When an In atom (bonded to 6 O; 3.24 Å from the defect) at interstitial H (charge -1; as a hydroxyl; nearest metals Zn at 2.4 Å, Zn at 2.5 Å, Zn at 2.7 Å, In at 3.2 Å and Ga at 3.3 Å) in underdense amorphous InGaZnO₄ of density 5.53 g/cm³ is calculated with LAK on r2SCAN geometries (remark: such values missed their lab check, which had only other elements; a learned potential made the glass; it may ionize in a larger cell; metals trap two of the electrons, and in HSE06 such forms are almost never as stable as charge +1; includes a lasting rearrangement of the glass), the quadrupole coupling C_Q of ¹¹⁵In is -144 MHz.